Computed values

IrNiSnTi in I4̄m2, #119 / DFT-r2SCAN / density ρ: 11.47 g cm⁻³ / mean nearest-neighbor separation: 2.720 Å / lattice parameter a: 4.132 Å / length of lattice vector c: 7.079 Å / ⟨d_NN⟩ (Ni site, 12-fold coordination): 2.788 Å
MgHgTe2 in P3m1 / DFT-HSE06 / density ρ: 5.763 g cm⁻³ / mean nearest-neighbor separation: 2.817 Å / lattice parameter a: 4.611 Å / length of lattice vector c: 15.03 Å / ⟨d_NN⟩ (Te site, 4-fold coordination): 2.822 Å
AuHfSc₂ in P4/mmm, #123 / DFT-r2SCAN / density ρ: 9.069 g cm⁻³ / mean nearest-neighbor separation: 3.003 Å / lattice parameter a: 3.225 Å / length of lattice vector c: 8.190 Å / ⟨d_NN⟩ (Sc site, 12-fold coordination): 3.121 Å
SiBiS3 in P-31m / HSE06+D3 / density ρ: 4.431 g cm⁻³ / mean nearest-neighbor separation: 2.278 Å / lattice parameter a: 6.514 Å / length of lattice vector c: 6.797 Å / average distance from the S site to the atoms in its nearest-neighbour shell: 2.135 Å
Mg4HfGeO8 in F-43m / DFT-r2SCAN / density ρ: 5.253 g cm⁻³ / mean nearest-neighbor separation: 1.918 Å / lattice parameter a: 8.445 Å / ⟨d_NN⟩ (Ge site, 4-fold coordination): 1.803 Å
Br₆MgSn in R3̄, #148 / DFT-r2SCAN / density ρ: 4.473 g cm⁻³ / mean nearest-neighbor separation: 2.649 Å / lattice parameter a: 6.650 Å / length of lattice vector c: 18.10 Å / ⟨d_NN⟩ (Br site, 2-fold coordination): 2.671 Å
MgZn4S5 in R-3m / DFT-r2SCAN / density ρ: 4.491 g cm⁻³ / mean nearest-neighbor separation: 2.539 Å / lattice parameter a: 3.601 Å / length of lattice vector c: 44.06 Å / ⟨d_NN⟩ (S site, 6-fold coordination): 2.546 Å
F₃In₃SSe₂ in R32, #155 / DFT-r2SCAN / density ρ: 5.910 g cm⁻³ / mean nearest-neighbor separation: 2.376 Å / lattice parameter a: 6.671 Å / length of lattice vector c: 12.94 Å / ⟨d_NN⟩ (In site, 3-fold coordination): 2.330 Å
S₃Sb₂ in P2₁/c, #14 / r2SCAN+D3(BJ) / density ρ: 4.327 g cm⁻³ / mean nearest-neighbor separation: 2.464 Å / lattice parameter a: 4.252 Å / length of lattice vector b: 9.821 Å / length of lattice vector c: 13.16 Å / conventional unit cell angle β: 108.3 ° [measured: S3Sb2 (orthorhombic, Pnma): density = 4.6 g/cm³]
BNaO₂ in Cc, #9 / DFT-r2SCAN / density ρ: 2.125 g cm⁻³ / mean nearest-neighbor separation: 1.581 Å / length of lattice vector b: 11.63 Å / length of lattice vector c: 4.462 Å / conventional unit cell angle β: 90.00 ° / ⟨d_NN⟩ (Na site, 2-fold coordination): 2.285 Å [measured: BNaO2 (hexagonal, R-3c): density = 2.464 g/cm³]
C₃Nb₂V in P4/mmm, #123 / DFT-r2SCAN / density ρ: 7.127 g cm⁻³ / mean nearest-neighbor separation: 2.146 Å / lattice parameter a: 3.112 Å / length of lattice vector c: 13.12 Å / ⟨d_NN⟩ (Nb site, 6-fold coordination): 2.203 Å
SrBaAsCl in R3m / DFT-r2SCAN / density ρ: 4.092 g cm⁻³ / mean nearest-neighbor separation: 3.169 Å / lattice parameter a: 4.627 Å / length of lattice vector c: 22.01 Å / ⟨d_NN⟩ (Ba site, 6-fold coordination): 3.298 Å